nickel monoaluminide (NiAl) (Pm-3m), randomly distributed In_Al substitutional defects, Al-site fraction 50%, overall site fraction 25.0/100 by DFT (PBEsol) → density 8.00 g/cm³, volume change from the perfect crystal with as many sites (uncertain by 0.5 points or more) 15.3 %
Ru (P63/mmc), randomly placed As atoms on Ru sites, 3.1 per 100 lattice sites by DFT (PBEsol) → density 12.5 g/cm³, volume change from the perfect crystal with as many sites (uncertain by 0.5 points or more) 0.3 %
tetragonal (P42/nmc) Hf0.5Zr0.5O2 co-doped with Al on 6.25% and Ti on 3.12% of the cation sites, with compensating vacancies on 1.56% of the O sites, zero pressure, one Zr15Hf14Al2TiO63 SQS by r2SCAN+rVV10 (remark: the tetragonal cell is distorted, and is tetragonal only on average) → density 7.783 g/cm³, effective polar phonon frequency 260 cm-1
rhodium metal (Rh) (Fm-3m), randomly distributed Mo_Rh substitutional defects, c = 5.8/100 per lattice site by DFT (PBEsol) → density 12.6 g/cm³, volume change from the perfect crystal with as many sites (uncertain by 0.5 points or more) 0.7 %